First-principles data

Task: estimate the PBEsol ΔSCF on r²SCAN+rVV10 geometries result for a Cd atom (in CH3Cd; bonded to C, and to 3 Cu of the surface) of reacted CdMe2 (split into CH3Cd (on Cu) and CH3 (on Cu)) on bare (111)-oriented copper surface (coverage 1.14 per nm²) (remark: not checked against measurements; other products may be lower).
Answer: core-level Cd 3d5/2 binding-energy shift (relative to Cd bonded to 2 C in gaseous CdMe2, after adding the adsorbate-free surface's work function) -2.18 eV